Calculated properties

Mg<sub>2</sub>BaI<sub>6</sub> (space group No. 162) | a fit to the RPA's screening (on r2SCAN's bands) | range-separation parameter μ: 1.15 Å⁻¹